{"compound": "Nb₂WMo₄", "space_group": "R3m, no. 160", "system": "Ta_Nb defect (site 1 of 2), 1 in 8", "method": "MACE-MPA-0 (machine-learned potential)", "energy of substitution [eV]": -0.13}
{"compound": "NaCl-type SnTe", "system": "Ti_Sn defect, 1 in 16", "method": "r²SCAN", "energy of substitution [eV]": -0.13}
{"compound": "Ti₂NbAl₉", "space_group": "C2/m, no. 12", "system": "Sn_Al defect (site 2 of 5), 1 in 27", "method": "DFT-LDA", "remark": "doubtful: it includes the strain energy of another functional's geometry", "energy of substitution [eV]": 0.29}
{"compound": "SrSiO₃", "space_group": "Pm3̄m, no. 221", "system": "Na_Sr defect, 1 in 8", "method": "r²SCAN", "energy of substitution [eV]": 4.35}
{"compound": "Ge₅Si₃C₆", "space_group": "Cm, no. 8", "system": "As_Si defect (site 3 of 3), 1 in 9", "method": "HSE", "remark": "doubtful: it includes the strain energy of another functional's geometry", "energy of substitution [eV]": 2.32}
{"compound": "cubic Laves phase YCo₂", "space_group": "Fd3̄m, no. 227", "system": "Ca_Y defect, 1 in 8", "method": "BEEF-vdW", "remark": "doubtful: it includes the strain energy of another functional's geometry", "energy of substitution [eV]": 0.89}
{"compound": "VPt₇Ge₂", "space_group": "I4/mmm, no. 139", "system": "W_V defect, 1 in 5", "method": "r²SCAN+rVV10", "remark": "doubtful: it includes the strain energy of another functional's geometry", "energy of substitution [eV]": 1.01}
{"compound": "spinel ZnGa₂O₄", "system": "Sc_Ga defect, 1 in 8", "method": "GAM", "energy of substitution [eV]": -2.95}
{"compound": "NbS", "space_group": "P3m1", "system": "Ni substituting for Nb, 1 in 18", "method": "HSE", "energy of substitution [eV]": 0.55}
{"compound": "1T-SiTe₂", "system": "Mn_Si defect, 1 in 9", "method": "r²SCAN+rVV10", "energy of substitution [eV]": -1.41}
{"compound": "AgHg₂InTe₄", "space_group": "I4̄2m, no. 121", "system": "Bi_Te defect, 1 in 16", "method": "MACE-MPA-0+D3(BJ) (machine-learned potential)", "energy of substitution [eV]": 0.86}
{"compound": "Au₄Ag₃Bi", "space_group": "Pmma, no. 51", "system": "Li_Au defect (site 1 of 2), 1 in 16", "method": "HSE", "energy of substitution [eV]": -0.81}
{"compound": "PbSi₃", "space_group": "P4̄m2, no. 115", "system": "Al_Pb defect, 1 in 8", "method": "GGA-PBEsol", "energy of substitution [eV]": -0.56}
{"compound": "orthorhombic Cu₃AsS₄", "system": "Bi_As defect, 1 in 4", "method": "r²SCAN+D3(BJ)", "energy of substitution [eV]": 0.48}
{"compound": "Sc₄BiSb₂", "space_group": "I4̄2d, no. 122", "system": "Cd_Sb defect, 1 in 8", "method": "HSE", "remark": "doubtful: it includes the strain energy of another functional's geometry", "energy of substitution [eV]": 2.06}
{"compound": "thortveitite (Sc₂Si₂O₇)", "system": "In_Si defect, 1 in 8", "method": "r²SCAN+D3(BJ)", "remark": "doubtful: it includes the strain energy of another functional's geometry", "energy of substitution [eV]": 7.26}
{"compound": "thortveitite-type In₂Si₂O₇", "system": "Ge_In defect, 1 in 6", "method": "HSE", "energy of substitution [eV]": 2.59}
{"compound": "MgScInS₄", "space_group": "Imma, no. 74", "system": "Cl_S defect (next to 1 In, 1 Mg and 2 Sc), 1 in 16", "method": "MACE-MPA-0 (machine-learned potential)", "energy of substitution [eV]": -0.71}
{"compound": "Hf₂Ta₄C₅", "space_group": "C2/m, no. 12", "system": "Si_C defect (next to 6 Hf), 1 in 15", "method": "AM05", "remark": "doubtful: it includes the strain energy of another functional's geometry", "energy of substitution [eV]": 1.37}
{"compound": "Ag₂HPO₄", "space_group": "P3₁12, no. 151", "system": "Li_Ag defect (5-fold site), 1 in 6", "method": "r²SCAN", "energy of substitution [eV]": -3.39}
{"compound": "Pt₂Si₃", "space_group": "P6₃/mmc, no. 194", "system": "Pb_Pt defect, 1 in 12", "method": "PET-MAD-S 1.6 (machine-learned potential)", "energy of substitution [eV]": 4.07}
{"compound": "m-LaNbO₄", "system": "As_Nb defect, 1 in 4", "method": "AM05", "remark": "doubtful: it includes the strain energy of another functional's geometry", "energy of substitution [eV]": 4.21}
{"compound": "HfTi4N4", "space_group": "I4/m", "system": "Pb substituting for Ti, 1 in 16", "method": "GGA-PBEsol", "energy of substitution [eV]": 7.74}
{"compound": "WZ InP", "system": "Ru_In defect, 1 in 24", "method": "r²SCAN+SOC", "remark": "doubtful: it includes the strain energy of another functional's geometry", "energy of substitution [eV]": 1.91}
{"compound": "In₄PAsSb₂", "space_group": "Amm2, no. 38", "system": "Te_As defect, 1 in 4", "method": "r²SCAN", "remark": "doubtful", "energy of substitution [eV]": 0.27}
{"compound": "Nb₂C", "space_group": "Pnma, no. 62", "system": "Sc_Nb defect (site 2 of 2), 1 in 16", "method": "HSE", "energy of substitution [eV]": 0.83}
{"compound": "Pd₃In₇", "space_group": "Im3̄m, no. 229", "system": "Ga_Pd defect, 1 in 12", "method": "HSE", "remark": "doubtful", "energy of substitution [eV]": 2.06}
{"compound": "FePt5", "space_group": "P-62m", "system": "Ni substituting for Fe, 1 in 6", "method": "r²SCAN", "energy of substitution [eV]": 0.99}
{"compound": "ZrTi2NiSi4", "space_group": "Pm", "system": "W substituting for Zr, 1 in 4", "method": "TM", "remark": "doubtful: it includes the strain energy of another functional's geometry", "energy of substitution [eV]": 1.67}
{"compound": "RbPt₂Se₃", "space_group": "R3̄m, no. 166", "system": "Br_Se defect, 1 in 12", "method": "HSE", "remark": "doubtful: it includes the strain energy of another functional's geometry", "energy of substitution [eV]": 1.02}
{"compound": "PdRhSe₃", "space_group": "R3̄, no. 148", "system": "Nb_Rh defect, 1 in 6", "method": "WC", "remark": "doubtful: it includes the strain energy of another functional's geometry", "energy of substitution [eV]": -0.68}
{"compound": "YRuGa₅", "space_group": "P4/mmm, no. 123", "system": "Fe_Ru defect, 1 in 4", "method": "r²SCAN", "energy of substitution [eV]": 1.24}